Calculated properties

When an I atom (bonded to Zn of the surface; accepting an H bond from O) of reacted SiH2I2 (split into SiH2 (on O), I (on Zn) and I (on In)) on a-InGaZnO4 with OH coverage of 6.9 nm⁻² (at a coverage of 0.86/nm²) is calculated with r2SCAN+rVV10 (remark: one small patch, and a learned potential made the glass; the surface is metastable, as it has a lower form; other products may be lower), the I–Zn bond length to the surface is 2.52 Å, the H···acceptor distance of the hydrogen bond accepted from O is 2.62 Å and the z coordinate relative to the highest non-hydrogen atom of the slab without adsorbate is 1.4 Å. We ran TASK on r2SCAN geometries on the I2 stacking fault on (0001) in ZnS (P63mc) (repeated every 50 Å) (remark: not checked against measurements) and found that its computed bandgap narrowing is 0.020 eV, its ΔE_VBM (E_VBM minus that of the perfect crystal) is 0.000 eV and its conduction band offset relative to the perfect crystal (positive upward) is -0.021 eV. We ran r2SCAN ΔSCF on interstitial As in diamond cubic Si (Fd-3m) (charge +1, atom: As with 5 Si at 2.23 to 2.86 Å, part of the defect) (remark: such values missed their lab check; one k-point can split like atoms by about 0.3 eV) and found that its As 3d binding energy minus that of arsenic substituting for silicon in charge state +1 is -1.12 eV, its initial-state contribution to the As 3d core-level shift relative to substitutional As on the Si site in charge state +1 is -1.03 eV and its final-state contribution to the As 3d core-level shift relative to As on the Si site in charge state +1 is -0.09 eV. When SiI3CH3 on Si-terminated tetragonal WSi2(112) is calculated with r2SCAN+rVV10//rev-vdW-DF2 (remark: the same calculation in rev-vdW-DF2 missed its lab check on binding energies), the harmonic ΔG_ads at 200 °C, 10 Pa is 0.55 eV, the harmonic ΔG_ads at 300 °C, 10 Pa is 0.82 eV and the harmonic ΔG_ads at 400 °C, 10 Pa is 1.09 eV. When gaseous B(PH3) (name: (phosphine)boron) is calculated with CCSD(T)//ωB97X-D3(BJ) (remark: not checked against measurements; a ground state's spin is unsure), the IE_v is 6.96 eV, the first adiabatic ionization energy is 6.71 eV, the vertical electron affinity EA_v is 0.38 eV and the adiabatic electron affinity EA_ad is 0.69 eV. When an In atom (neighbours O at 2.09, 2.13, 2.14, 2.16 and 2.22 Å; nearest metal Zn at 2.96 Å; 4.01 Å from the defect) at interstitial H (charge 0; as H on metal; nearest metals Zn at 1.7 Å, Zn at 2.0 Å, Zn at 2.2 Å, Zn at 2.7 Å and Zn at 2.8 Å) in amorphous In-Zn mixed oxide with a molar In-to-Zn ratio of 1:3 is calculated with LAK on r2SCAN geometries (remark: a learned potential made the glass; the structure isn't a minimum in HSE06; this form is never the stable one in HSE06), the integrated s spin density within the atom's PAW sphere is -0.002 electrons, the p contribution to the atom's net spin in its projector augmented-wave (PAW) sphere is 0.000 electrons and the d-orbital spin population in the atom's PAW sphere is 0.002 electrons. When a ligand-transfer intermediate in the gas-phase reaction GaF3 + AlH3 → GaHF2 + AlH2F (S = 0, new bonds formed and old bonds not yet broken) is calculated with ωB97M-V//ωB97X-D3(BJ) (remark: not checked against measurements), the enthalpy at 298 K with respect to the infinitely separated reactants is -196.2 kJ/mol. When the polar Pca2₁ phase of ZrO2 with 6.25 cat.% Sr and 6.25 cat.% Mo (stress-free, one Zr28Sr2Mo2O64 SQS, monodomain, 1 = long axis, 3 = polarization direction with fluorite as the nonpolar reference) is calculated with DFT (PBEsol) (remark: not checked against measurements), the elastic stiffness coefficient c44 (Voigt notation) is 70 GPa, the elastic stiffness coefficient c55 (Voigt notation) is 65 GPa and the elastic stiffness coefficient c66 (Voigt notation) is 99 GPa.